Relaxed structures from a DFT study of Hf on Si's site near the interface of monoclinic HfO2(001) on amorphous SiO2

They can include metastable forms and reference structures, such as a clean host or a free molecule. Learned potentials proposed many of the starting structures, and made any amorphous part.

A periodic cell (Hf50O178Si39), relaxed in r2SCAN:
267
Lattice="11.4649 0 0 0.1224 11.5557 0 0 0 26.6217" pbc="T T T"
O 0.556 4.142 0.005
O 2.934 8.713 0.001
O 10.47 1.886 0.064
O 3.415 11.372 0.122
O 5.709 7.127 0.192
O 7.939 9.067 0.203
O 6.053 4.283 0.311
O 1.315 6.797 0.285
O 2.747 2.342 0.504
O 0.604 9.334 0.466
O 9.694 5.258 0.577
O 7.41 0.303 0.695
Hf 3.607 6.848 0.815
Hf 5.61 11.514 0.792
Hf 10.008 9.064 0.957
Hf 0.752 2.275 1.184
Hf 7.738 4.548 1.185
Hf 9.107 0.833 1.39
Hf 4.678 3.265 1.391
Hf 2.383 10.143 1.521
Hf 0.133 5.61 1.564
O 3.637 5.058 1.747
Hf 6.892 8.041 1.686
O 1.16 0.348 1.762
O 8.272 2.731 1.778
O 5.81 9.694 1.846
O 10.632 7.397 1.998
O 5.445 1.515 2.388
O 7.728 6.189 2.439
O 10.103 10.708 2.395
O 0.899 3.803 2.515
O 3.24 8.377 2.484
O 10.789 1.781 2.722
O 8.577 8.672 2.721
O 3.881 11.005 2.738
O 6.274 4.053 2.808
O 1.6 6.281 2.893
O 3.504 2.909 3.204
O 10.336 5.151 3.241
O 8.134 0.594 3.296
O 5.704 7.49 3.26
O 1.242 9.778 3.26
Hf 0.194 0.041 3.645
Hf 7.135 2.335 3.676
Hf 2.583 4.671 3.721
Hf 9.506 6.979 3.713
Hf 4.796 9.359 3.704
Hf 3.954 1.107 4.026
Hf 10.849 3.381 4.144
Hf 1.744 7.963 4.109
Hf 8.654 10.333 4.096
Hf 6.292 5.689 4.153
O 1.926 0.815 4.393
O 6.629 9.973 4.426
O 8.846 3.075 4.488
O 4.308 5.367 4.501
O 11.213 7.587 4.568
O 5.853 1.335 5.022
O 10.532 10.578 5.035
O 1.295 3.663 5.094
O 8.199 5.948 5.091
O 3.627 8.268 5.112
O 11.139 1.491 5.328
O 4.354 10.743 5.315
O 6.589 3.805 5.376
O 2.06 6.101 5.435
O 8.943 8.404 5.368
O 3.582 2.082 5.891
O 1.348 8.991 5.913
O 8.252 11.305 5.909
O 10.487 4.397 5.96
O 5.937 6.681 5.974
Hf 1.575 1.752 6.287
Hf 8.473 4.068 6.345
Hf 6.251 10.966 6.28
Hf 3.919 6.366 6.377
Hf 10.838 8.632 6.353
Hf 9.888 0.427 6.705
Hf 5.313 2.763 6.719
Hf 3.091 9.668 6.727
Hf 0.764 5.076 6.798
Hf 7.69 7.363 6.777
O 2.131 11.464 7.03
O 8.951 2.241 7.112
O 6.714 9.146 7.096
O 4.389 4.562 7.154
O 11.307 6.868 7.233
O 6.196 1.05 7.64
O 10.871 10.289 7.636
O 1.649 3.358 7.709
O 3.991 7.973 7.741
O 8.563 5.666 7.75
O 0.085 1.297 7.944
O 4.767 10.529 7.911
O 7.011 3.63 7.991
O 2.44 5.921 8.045
O 9.339 8.201 8.03
O 8.807 0.082 8.504
O 4.271 2.438 8.536
O 2 9.312 8.498
O 11.151 4.712 8.624
O 6.636 7.028 8.651
Hf 7.9 1.876 8.903
Hf 5.654 8.814 8.932
Hf 1.079 11.123 8.881
Hf 3.317 4.219 8.984
Hf 10.217 6.52 9.077
Hf 4.69 0.601 9.284
Hf 0.155 2.897 9.381
Hf 7.093 5.211 9.436
Hf 9.371 9.838 9.359
Hf 2.48 7.564 9.454
O 2.695 0.264 9.664
O 7.384 9.52 9.725
O 9.628 2.436 9.855
O 5.091 4.885 9.864
O 0.519 7.105 9.913
O 6.582 0.839 10.24
O 11.253 10.133 10.196
O 2.026 3.173 10.313
O 8.961 5.36 10.377
O 4.422 7.734 10.377
O 7.322 3.289 10.537
O 5.122 10.231 10.494
O 0.455 0.996 10.555
O 2.826 5.601 10.634
O 9.682 7.908 10.729
O 4.312 1.603 11.08
O 2.099 8.833 11.105
O 8.962 10.959 11.127
O 11.247 3.854 11.261
Hf 2.309 1.21 11.55
O 6.713 6.121 11.513
Hf 9.205 3.615 11.593
Hf 4.704 5.91 11.633
Hf 7.052 10.455 11.597
Hf 0.1 8.236 11.719
Hf 6.125 2.187 11.801
Hf 10.749 11.529 11.842
Hf 3.849 9.457 11.894
Hf 1.557 4.577 12.043
O 3.007 11.128 12.341
Hf 8.395 7.028 12.42
O 7.525 8.765 12.385
O 5.009 3.845 12.483
O 1.453 6.857 12.559
O 10.98 9.82 12.704
O 9.633 1.645 12.794
O 7.204 0.657 12.868
O 2.552 2.883 12.883
O 3.996 7.701 12.994
O 7.606 3.058 13.058
O 9.345 4.935 13.078
O 5.447 10.505 13.056
O 0.694 0.634 13.164
O 10.472 7.065 13.191
O 3.283 5.381 13.261
O 4.774 1.587 13.64
Si 4.016 3.111 13.578
Si 2.704 6.87 13.585
Si 8.245 1.685 13.654
O 0.468 4.767 13.653
Si 10.578 5.567 13.948
Si 5.03 0.018 14.242
O 1.581 9.778 14.262
O 8.033 6.901 14.382
Si 0.837 11.257 14.482
O 3.996 3.612 15.069
O 2.274 7.358 15.063
O 3.927 10.968 15.058
O 10.792 11.006 15.066
O 8.201 1.622 15.273
O 6.153 0.168 15.377
O 10.382 5.345 15.534
Si 1.582 8.749 15.538
O 8.939 9.099 15.475
O 1.549 0.358 15.726
Si 8.226 7.654 15.789
O 11.497 8.607 15.947
Si 10.319 9.743 15.986
Si 6.902 1.294 16.251
Si 2.925 11.046 16.311
O 5.998 2.631 16.463
Si 4.636 3.521 16.547
O 6.795 7.839 16.489
O 2.442 9.529 16.679
O 4.884 5.037 17.011
O 9.106 6.933 16.971
Si 10.28 5.825 17.081
O 3.486 2.847 17.448
O 0.232 6.472 17.538
O 10.143 10.259 17.485
O 3.476 0.216 17.571
O 7.231 0.665 17.696
O 4.62 7.605 17.772
Si 6.123 8.223 17.9
O 6.265 9.824 18.004
Si 4.264 6.056 18.125
O 9.992 4.669 18.207
O 2.676 5.871 18.206
Si 3.072 1.587 18.355
O 1.494 1.527 18.64
Si 1.228 6.246 18.792
Si 7.019 11.027 18.774
Si 10.023 10.467 19.07
O 6.755 7.58 19.257
O 8.445 10.6 19.427
O 10.737 0.225 19.453
O 4.979 5.671 19.514
O 3.941 1.691 19.694
Si 10.678 4.285 19.672
O 0.648 5.054 19.702
O 1.329 7.596 19.66
Si 0.361 1.357 19.793
O 10.994 2.714 19.832
O 10.699 9.221 19.857
O 5.986 11.453 19.933
Si 6.284 6.349 20.221
O 7.455 5.289 20.392
O 1.728 10.038 20.43
Si 0.672 8.8 20.477
Si 4.749 0.75 20.725
O 9.827 4.675 20.96
O 1.149 0.939 21.173
Si 2.13 11.154 21.545
O 3.733 11.418 21.496
O 5.565 1.673 21.731
Si 8.361 4.759 21.689
O 5.729 6.836 21.686
O 7.822 3.164 21.935
O 0.471 8.407 22.046
O 5.461 4.234 22.231
Si 6.331 2.89 22.448
Si 5.251 5.739 22.762
O 8.202 5.598 22.983
O 3.642 5.808 23.038
O 1.659 10.543 23
Si 0.689 9.275 23.383
O 6.147 2.457 24.032
O 10.742 9.779 23.974
O 10.142 0.709 24.294
O 1.612 4.879 24.298
O 5.782 5.898 24.294
O 11.268 3.015 24.378
Si 3.186 5.173 24.449
O 8.256 10.441 24.487
O 3.566 1.383 24.599
O 1.293 8.343 24.573
O 6.823 8.24 24.664
O 10.542 5.487 24.791
Si 9.798 10.785 24.78
Si 4.811 2.432 24.907
O 4.011 3.835 24.886
Si 0.271 4.426 25.021
Si 11.085 1.646 25.165
Si 6.512 6.817 25.331
Si 7.208 9.626 25.409
O 1.114 1.099 25.657
O 3.46 6.193 25.656
Si 9.544 6.202 25.83
O 5.896 10.464 25.753
O 7.884 6.09 25.904
Si 2.745 1.127 25.968
O 10.027 7.707 26.044
Si 1.425 8.248 26.164
O 5.174 1.903 26.432
O 9.973 10.814 26.405

A periodic cell (Hf101O356Si77, charge +2), relaxed in HSE06:
534
Lattice="11.5873 11.5557 0 -11.3424 11.5557 0 0 0 26.6217" pbc="T T T"
O 0.612 4.107 0.026
O 0.672 15.661 0.042
O -0.923 1.842 0.09
O 2.946 8.66 0.072
O -3.457 8.821 0.092
O -7.96 11.331 0.109
O 3.449 11.363 0.122
O -0.844 13.416 0.082
O 2.995 20.227 0.086
O 1.393 6.73 0.194
O 7.9 8.94 0.248
O -5.294 16.017 0.224
O 1.283 18.32 0.215
O 6.281 15.753 0.311
O -1.776 5.273 0.503
O 0.638 9.301 0.5
O -8.553 13.858 0.467
O 2.894 13.882 0.533
O 0.691 20.881 0.486
O -3.868 11.81 0.622
O -5.983 7.054 0.736
O 5.466 7.1 0.721
Hf -5.751 11.386 0.711
O 7.565 11.905 0.654
O -1.586 16.795 0.699
Hf 5.672 11.511 0.764
Hf 3.7 18.373 0.946
Hf -1.436 9.024 0.966
Hf -1.342 20.582 0.997
Hf 3.37 6.84 1.135
Hf 0.8 2.239 1.225
Hf -3.694 4.501 1.241
Hf 0.903 13.828 1.212
Hf -3.547 16.123 1.206
Hf -2.2 12.369 1.389
Hf 9.252 12.365 1.413
Hf -6.617 14.761 1.425
Hf 4.85 14.807 1.408
Hf 2.42 10.161 1.548
Hf 0.121 5.584 1.576
Hf -9.047 10.107 1.562
Hf 0.303 17.17 1.616
O 3.638 4.928 1.736
Hf -4.606 7.993 1.671
O -3.074 14.274 1.731
Hf 6.868 8.076 1.819
O -10.12 11.891 1.775
O 1.313 11.892 1.775
O 8.466 14.271 1.823
O 3.751 16.504 1.768
O -5.557 9.74 1.9
O 5.86 9.773 1.941
O -0.769 7.364 2.002
O -0.69 18.942 2.044
O -3.676 6.184 2.444
O -1.32 10.706 2.385
O 10.13 10.704 2.411
O -5.873 13.014 2.364
O 5.6 13.056 2.389
O 0.922 3.809 2.523
O 1.056 15.351 2.55
O -3.599 17.721 2.485
O -8.154 8.383 2.561
O 3.307 8.379 2.562
O -0.618 1.761 2.735
O 1.772 6.313 2.748
O -2.803 8.674 2.706
O -0.523 13.33 2.728
O -5.063 15.58 2.748
O 8.624 8.672 2.778
O -7.578 10.966 2.772
O 3.867 10.996 2.795
O 6.45 15.602 2.825
O 1.837 17.862 2.85
O -1.096 5.137 3.213
O -7.805 14.417 3.18
O 3.685 14.45 3.245
O 1.278 9.765 3.271
O -3.174 12.146 3.27
O 8.278 12.135 3.297
O -0.942 16.717 3.307
O 1.383 21.308 3.265
O -5.549 7.587 3.477
O 5.833 7.576 3.496
Hf 2.622 4.621 3.712
Hf -1.956 6.985 3.713
Hf -11.114 11.57 3.663
Hf 0.343 11.587 3.656
Hf -4.182 13.868 3.662
Hf 7.279 13.872 3.704
Hf 2.754 16.205 3.726
Hf -6.603 9.356 3.751
Hf 4.839 9.399 3.788
Hf -1.793 18.534 3.762
Hf -7.354 12.609 4.034
Hf -2.781 10.322 4.091
Hf 8.686 10.334 4.135
Hf 4.095 12.655 4.056
Hf -0.599 3.359 4.168
Hf -5.133 5.704 4.186
Hf 1.761 7.969 4.162
Hf -0.463 14.926 4.171
Hf -5.015 17.232 4.194
Hf 1.918 19.512 4.152
O -9.389 12.351 4.405
O 2.066 12.372 4.411
O -2.592 3.057 4.512
O 4.327 5.38 4.469
O -4.787 10.04 4.453
O 6.668 10.023 4.482
O -2.482 14.638 4.473
O 4.464 16.961 4.493
O -0.219 7.56 4.567
O -0.081 19.138 4.598
O -0.905 10.569 5.035
O -5.46 12.899 5.017
O 5.996 12.893 5.045
O 1.321 3.652 5.085
O -3.225 5.948 5.107
O 10.563 10.584 5.057
O 1.444 15.214 5.116
O -3.116 17.507 5.127
O -7.796 8.272 5.161
O 3.639 8.279 5.159
O -0.292 1.489 5.336
O -7.064 10.746 5.339
O -0.18 13.038 5.333
O -4.732 15.361 5.348
O 2.073 6.089 5.386
O -2.492 8.398 5.359
O 4.39 10.75 5.366
O 6.746 15.349 5.39
O 2.211 17.651 5.432
O -2.357 19.956 5.402
O -0.953 4.398 5.949
O 1.365 8.988 5.924
O -3.168 11.31 5.909
O 8.29 11.319 5.936
O -7.735 13.632 5.869
O 3.726 13.619 5.916
O 1.507 20.555 5.926
O -5.49 6.604 6.05
O 5.961 6.607 6.038
O -0.834 15.93 5.983
Hf 1.612 1.745 6.29
Hf -5.161 10.969 6.296
Hf 6.293 10.974 6.322
Hf 1.722 13.309 6.3
Hf -2.848 15.625 6.347
Hf -2.97 4.068 6.361
Hf 3.936 6.368 6.378
Hf -0.613 8.633 6.355
Hf 4.069 17.921 6.395
Hf -0.466 20.189 6.375
Hf -1.428 11.987 6.714
Hf 10.042 11.994 6.732
Hf -6.012 14.32 6.71
Hf 5.454 14.323 6.738
Hf 0.779 5.079 6.796
Hf -3.752 7.361 6.797
Hf -8.338 9.671 6.758
Hf 3.114 9.672 6.768
Hf 0.909 16.632 6.811
Hf -3.631 18.916 6.808
O -9.305 11.463 7.045
O 2.145 11.458 7.044
O 4.379 4.547 7.131
O -4.735 9.135 7.098
O 6.725 9.135 7.112
O -2.377 13.796 7.112
O 9.106 13.807 7.141
O -0.138 6.869 7.235
O 4.504 16.1 7.153
O -0.011 18.423 7.252
O -0.58 10.286 7.64
O -5.129 12.614 7.643
O 1.655 3.362 7.695
O 6.337 12.612 7.668
O 1.782 14.915 7.723
O -0.454 21.847 7.653
O -2.884 5.664 7.766
O -7.454 7.967 7.769
O 4.007 7.962 7.763
O -2.764 17.214 7.77
O 0.114 1.293 7.947
O -6.664 10.523 7.925
O 4.792 10.523 7.941
O 0.231 12.853 7.947
O 2.457 5.92 8.025
O -2.1 8.2 8.024
O -4.32 15.186 7.972
O 7.152 15.186 7.998
O -1.978 19.752 8.048
O 2.583 17.475 8.052
O 2.016 9.309 8.511
O -2.513 11.643 8.507
O 8.955 11.644 8.522
O -7.067 13.987 8.508
O 4.414 13.995 8.548
O 2.141 20.863 8.509
O -0.304 4.712 8.608
O -0.172 16.273 8.63
O -4.788 7.041 8.675
O 6.669 7.037 8.675
Hf -5.791 8.81 8.945
Hf -10.372 11.116 8.884
Hf 1.092 11.123 8.884
Hf -3.429 13.432 8.895
Hf 8.035 13.432 8.916
Hf 3.328 4.208 8.969
Hf 5.672 8.809 8.955
Hf 3.452 15.768 8.993
Hf -1.231 6.516 9.073
Hf -1.105 18.072 9.086
Hf -6.637 12.159 9.279
Hf 4.825 12.159 9.302
Hf 0.158 2.898 9.375
Hf -2.082 9.838 9.361
Hf 9.378 9.838 9.376
Hf 0.289 14.456 9.386
Hf -4.243 16.763 9.44
Hf -4.365 5.214 9.451
Hf 2.495 7.555 9.463
Hf 2.614 19.115 9.47
O -4.067 9.539 9.723
O 7.392 9.54 9.736
O -8.63 11.812 9.661
O 2.829 11.822 9.669
O -1.824 2.435 9.873
O 0.535 7.095 9.922
O -1.702 14.002 9.853
O -6.247 16.437 9.858
O 5.22 16.453 9.87
O 0.655 18.659 9.938
O -0.204 10.142 10.197
O -4.754 12.405 10.24
O -0.083 21.696 10.207
O 2.02 3.186 10.286
O 6.711 12.404 10.261
O 2.15 14.741 10.316
O -2.497 5.379 10.396
O -7.034 7.744 10.393
O 4.43 7.738 10.389
O -2.379 16.939 10.398
O 0.469 0.994 10.547
O -6.322 10.233 10.507
O 5.139 10.229 10.523
O -4.002 14.848 10.518
O 7.462 14.848 10.539
O 2.84 5.603 10.63
O 0.59 12.554 10.553
O 2.96 17.162 10.649
O -1.762 7.917 10.715
O -1.643 19.471 10.738
O -7.026 13.194 11.043
O 2.114 8.824 11.108
O 8.968 10.948 11.147
O -2.492 10.957 11.128
O 4.439 13.174 11.078
O 2.235 20.385 11.116
O -0.213 3.867 11.246
O -0.088 15.421 11.259
O -4.748 6.116 11.508
Hf -9.019 12.761 11.52
Hf 2.442 12.766 11.54
O -4.631 17.664 11.496
Hf -2.248 3.615 11.595
Hf 4.708 5.912 11.632
Hf -4.398 10.456 11.601
Hf 7.06 10.453 11.62
Hf -2.124 15.171 11.584
Hf 4.831 17.477 11.642
Hf 0.119 8.24 11.713
Hf 0.239 19.8 11.733
Hf -0.708 11.53 11.835
Hf 10.757 11.533 11.84
Hf -5.215 13.756 11.787
Hf 6.251 13.754 11.807
Hf -7.603 9.461 11.9
Hf 3.856 9.458 11.909
Hf 1.549 4.592 12.026
Hf 1.674 16.15 12.051
O -8.438 11.137 12.334
O 3.012 11.13 12.339
Hf -3.051 7.023 12.379
O 7.513 8.744 12.37
O -3.932 8.755 12.364
Hf -2.933 18.571 12.37
O -6.335 15.411 12.501
O 5.128 15.411 12.493
O 1.467 6.855 12.568
O 1.583 18.424 12.591
O -0.456 9.826 12.699
O -0.334 21.39 12.715
O 2.533 2.885 12.821
O -1.711 13.206 12.79
O 9.751 13.202 12.805
O -4.14 12.226 12.867
O 7.322 12.222 12.885
O 2.661 14.445 12.858
O -7.458 7.699 12.999
O 4.004 7.683 12.992
O -3.732 14.624 13.03
O 7.733 14.62 13.05
O -2.116 4.935 13.081
O -6.005 10.497 13.077
O 5.44 10.501 13.099
O -1.997 16.49 13.072
O -0.979 7.059 13.165
O -10.654 12.196 13.155
O 0.803 12.194 13.164
O -0.867 18.615 13.19
O 3.283 5.366 13.28
O 3.407 16.942 13.281
Si -7.362 14.649 13.534
O 0.469 4.766 13.646
Si 2.716 6.86 13.591
O -6.566 13.146 13.563
O 4.895 13.154 13.609
Si -3.1 13.259 13.639
Si 4.118 14.664 13.552
Si 2.841 18.435 13.604
Si 8.363 13.253 13.657
O 0.585 16.33 13.666
Si -0.879 5.571 13.932
Si -0.774 17.121 13.945
Si -6.317 11.606 14.215
Si 5.134 11.603 14.247
O -3.398 6.902 14.345
O 1.589 9.804 14.265
O -3.297 18.438 14.336
O 1.715 21.366 14.276
Si -10.648 11.271 14.473
Si 0.8 11.257 14.473
O -0.711 10.981 15.048
O -7.554 11.059 15.05
O 2.298 7.386 15.063
O 10.782 11.005 15.076
O 3.894 11.069 15.09
O -7.519 14.971 15.065
O 4.025 15.09 15.058
O 2.432 18.96 15.079
O -3.157 13.241 15.261
O 8.3 13.226 15.279
O -5.219 11.816 15.364
O 6.245 11.784 15.389
O -1.058 5.368 15.528
Si 1.596 8.775 15.529
O 8.995 9.053 15.489
O -0.986 16.887 15.539
O -2.533 9.067 15.568
Si 1.746 20.354 15.554
O 1.591 11.928 15.737
O -9.839 11.957 15.717
Si -3.131 19.197 15.726
Si -3.268 7.616 15.765
O 0.048 8.61 15.934
Si -1.137 9.73 15.999
O 0.21 20.204 16.009
Si -0.998 21.302 16.008
Si -4.47 12.947 16.219
Si 6.992 12.922 16.241
O 6.748 7.916 16.334
Si -8.563 11.131 16.289
Si 2.865 11.103 16.317
O -4.739 7.77 16.389
O -5.358 14.306 16.42
O 6.095 14.267 16.458
Si -6.768 15.122 16.47
Si 4.705 15.114 16.508
O 4.7 5.166 16.661
O -8.987 9.604 16.681
O 2.437 9.566 16.676
O 4.874 16.678 16.845
O -2.47 6.843 16.974
O -2.372 18.41 16.957
Si -1.234 5.817 17.066
Si -1.153 17.36 17.072
O -1.237 10.274 17.5
O 10.123 10.277 17.5
O -7.922 11.901 17.541
O 3.6 14.481 17.488
O 0.113 6.551 17.581
O -6.935 7.681 17.644
O 4.582 7.683 17.649
O 3.478 11.842 17.602
O -7.788 14.546 17.573
O 0.222 18.049 17.565
Si -5.419 8.277 17.745
Si 6.097 8.278 17.743
O -4.171 12.321 17.678
O 7.301 12.298 17.697
O -5.144 9.86 17.766
Si 4.161 6.128 17.85
O 6.3 9.849 17.962
Si 4.275 17.687 17.963
O 2.592 6.001 18.105
O 2.694 17.518 18.149
O -1.462 4.637 18.196
O -1.417 16.22 18.248
Si -8.278 13.244 18.375
Si 3.145 13.229 18.376
Si -4.464 11.031 18.645
O 1.486 1.699 18.681
Si 6.998 11.08 18.744
O 1.57 13.26 18.699
Si 1.17 6.346 18.769
Si 1.261 17.868 18.777
O 6.753 7.519 19.044
O 4.966 5.554 19.134
Si -1.437 10.545 19.06
Si 10.004 10.557 19.069
O -4.853 7.701 19.166
O -3.039 10.651 19.333
O 5.032 17.249 19.318
O 8.426 10.711 19.42
O -0.647 11.894 19.439
O 10.857 11.879 19.409
O 1.301 7.682 19.649
O 1.351 19.211 19.643
Si -0.775 4.341 19.663
O 0.639 5.139 19.706
O -7.409 13.217 19.724
O 4.041 13.3 19.701
Si -0.698 15.892 19.695
O 0.702 16.691 19.739
Si 0.359 1.433 19.817
O -5.587 11.281 19.777
Si 0.453 12.993 19.841
Si 6.192 6.27 19.873
O -0.754 9.355 19.93
O 5.913 11.428 19.882
O -0.706 20.882 19.916
O -0.476 2.794 19.975
O -0.405 14.346 19.99
Si -5.354 6.458 20.066
O -4.015 16.735 20.201
O -4.114 5.469 20.307
O -9.784 10.062 20.422
Si 0.695 8.895 20.495
O 1.783 10.104 20.453
Si 0.728 20.406 20.495
Si -6.62 12.155 20.635
Si 4.892 12.366 20.695
O -1.699 4.833 20.901
O -1.625 16.337 20.984
O -10.192 12.514 21.174
O 1.253 12.534 21.195
O 5.554 6.67 21.327
Si -3.164 5.006 21.524
O -5.982 6.869 21.513
Si -9.367 11.153 21.543
O -7.755 11.353 21.477
O 3.759 11.544 21.547
Si -3.142 16.225 21.453
Si 2.162 11.227 21.57
O -5.643 12.965 21.615
O 5.878 13.298 21.555
O -3.649 14.758 21.92
O -6.149 15.524 21.897
O 5.318 15.802 21.998
O 0.535 8.456 22.055
O 7.833 15.152 22.127
O 0.563 19.985 22.057
Si -5.148 14.286 22.314
Si 5.264 5.505 22.366
Si 6.323 14.594 22.38
Si 5.148 17.304 22.587
O -3.171 6.177 22.671
O -3.459 17.264 22.787
O -9.834 10.561 22.995
O 1.701 10.598 23.015
O 3.65 17.445 23.111
O 4.01 5.874 23.283
Si 0.752 9.319 23.399
O -4.737 17.023 23.426
Si 0.794 20.846 23.404
O -5.462 5.861 23.875
O -5.236 13.938 23.898
O 6.144 14.115 23.928
Si -4.052 6.607 23.974
O -0.669 9.78 23.987
O -0.619 21.343 23.977
O -4.302 8.174 24.248
O -1.169 12.251 24.319
O -0.06 2.923 24.404
O 1.81 4.798 24.365
O 10.187 12.227 24.368
O -0.049 14.547 24.399
O 1.696 16.461 24.352
O 8.224 10.172 24.505
O -3.159 10.429 24.502
Si 3.258 16.799 24.548
Si 3.339 5.141 24.577
O 1.388 8.388 24.572
O -7.761 12.957 24.619
O 3.648 12.995 24.599
O 1.416 19.942 24.591
O -0.7 5.444 24.73
Si 9.717 10.71 24.811
Si -1.629 10.771 24.801
O -0.882 16.953 24.835
O 6.544 7.993 24.872
Si -6.468 13.909 24.916
Si 4.881 14.045 24.907
O -7.076 15.414 24.87
O 4.123 15.465 24.905
Si 0.413 4.334 25.041
Si 0.378 15.958 25.073
Si -0.35 1.551 25.191
Si -0.221 13.181 25.194
O -3.262 6.031 25.278
Si -4.152 9.412 25.292
Si 7.131 9.4 25.444
Hf 5.977 6.257 25.576
O -10.197 12.529 25.645
O 3.812 6.147 25.744
Si -1.725 6.182 25.746
O -5.481 10.184 25.74
O 1.262 12.637 25.689
O 3.559 17.808 25.718
O 5.915 10.377 25.789
O -3.405 17.393 25.942
Si -1.788 17.698 25.942
O -1.203 7.66 26.028
Si -8.581 12.614 25.982
Si 2.892 12.682 25.996
O -1.365 19.217 26.077
Si 1.444 8.247 26.169
Si 1.504 19.788 26.188
O -1.458 10.765 26.419
O 9.905 10.761 26.426
O -6.035 13.461 26.412
O 5.292 13.459 26.389
